DFT results

r²SCAN+rVV10 run on CsSrHgI5 [C2/c] finished: V_zz(Hg) = -9.06 ×10²¹ V/m², Hg-site field-gradient asymmetry parameter = 0.24, Hg quadrupolar coupling magnitude = 84.8 MHz, highest Hg NQR frequency = 42.8 MHz
r²SCAN with spin–orbit coupling run on Co2MnIn [P4/mmm] finished: Mn orbital moment for magnetization along the c axis = 0.012 μB, orbital moment μ_L of Mn for spins parallel to the a axis = 0.016 μB
r²SCAN with HSE06 band edges run on zinc-blende AlAs [F-43m], interstitial Al, in the growth that favours it most finished: defect formation energy at mid-gap = 2.94 eV
r²SCAN+rVV10 with HSE06 band edges run on CdCON2H4Cl2 [P-1], S on N's site, site 2i at 0.48 0.06 0.8, in equilibrium with the phases into which the crystal would decompose finished: defect formation energy of the +1 charge state for E_F at the valence band edge = 0.43 eV
r²SCAN run on MnNa2Ni2O6 [C2/m] finished: Curie–Weiss θ = -90 K
r²SCAN run on skutterudite iridium triarsenide, evaluated at temperature T = 600 K finished: frequency at 50% cumulative lattice thermal conductivity for 100 nm grains = 75 cm^-1, frequency at 90% cumulative lattice thermal conductivity for 100 nm grains = 162 cm^-1
r²SCAN with spin–orbit coupling run on Cu2NiRh [C2/m] finished: m_orb(Ni) for M ∥ [−0.69 0 1] = 0.038 μB, m_orb(Rh) for M ∥ [−0.69 0 1] = 0.040 μB, m_orb(Ni) for M ∥ [0.43 0 1] = 0.039 μB, m_orb(Rh) for M ∥ [0.43 0 1] = 0.041 μB
r²SCAN with spin–orbit coupling run on gadolinium orthoniobate (GdNbO4) [P2/c] finished: anisotropy constant K = 0.019 MJ/m³, magnetocrystalline anisotropy (MCA) = 0.0089 meV per magnetic atom
r²SCAN with spin–orbit coupling run on FeNi2 [Cmcm] finished: anisotropy constant K = 0.12 MJ/m³, magnetocrystalline anisotropy (MCA) = 0.0081 meV per magnetic atom, magnetic anisotropy field H_K = 0.19 T, κ (magnetic hardness) = 0.24, theoretical maximum energy product = 207 kJ/m³
r²SCAN run on K2Li2NpS4 [C2/m] finished: spin splitting between the valence band edges = 0.65 eV, opposite-spin CBM relative to the overall CBM = 0.75 eV
r²SCAN with spin–orbit coupling run on CdMgMnTe3 [P3m1] finished: anisotropy constant K = 0.0090 MJ/m³, magnetocrystalline anisotropy (MCA) = 0.011 meV per magnetic atom
r²SCAN run on GaIr4MgSc2 [P4/mmm] finished: Ir quadrupolar coupling magnitude = 51.1 MHz, highest Ir NQR frequency = 26.6 MHz